Computed values

tetragonal Zr5RuFe4(101) slab (P4/mmm), 12.4 Å slab by r2SCAN → magnetization M 0.47 μ_B/atom
tetragonal Ta5WMo4(110) slab (P4/mmm), 4.5 Å slab by r2SCAN+D3(BJ) → work function φ 4.63 eV